We ran DD-RSH-CAM on a missing nitrogen atom (V_N) in SrSi7N10 in Pc (Wyckoff position 2a (0.63, 0.13, 0.3)) (remark: further charges may be stable) and found that its transition level above valence band (-1/-2) is 5.23 eV, its transition level below conduction band (-1/-2) is 1.10 eV, its transition level above valence band (-2/-3) is 5.58 eV and its transition level below conduction band (-2/-3) is 0.75 eV.

When N on Si's site in Sr2GaSiP in P21/m is calculated with hybrid DFT (HSE06) (remark: further charges may be stable), the transition level above valence band (+1/-1) is 0.36 eV and the transition level below conduction band (+1/-1) is 0.08 eV.